crystal & case & theory & remark & shorter of the two H-N distances involved in the reaction at the transition state [Å] & longer reacting H-N distance at the transition state [Å] & shorter of the two Hf-N distances involved in the reaction at the transition state [Å] & longer reacting Hf-N distance at the transition state [Å] \\
\hline
a-Si₃N₄ with 4.3 NH₂/nm² and 4.3 NH/nm² & reaction N-H* + Hf(NMe2)4 → N-Hf(NMe2)3* + HNMe2 (Hf(NMe2)4 = tetrakis(dimethylamido)hafnium) at a full inhibitor layer of butylamine (bound by BuNH2 → C4H11N*; 1.7 per nm²), 1.16 nm² cell & r2SCAN+rVV10 & one patch of a glass that a learned potential made; the reference layer relaxed to a lower form; the slab has a lower form & 1.30 & 1.31 & 2.28 & 2.44 \\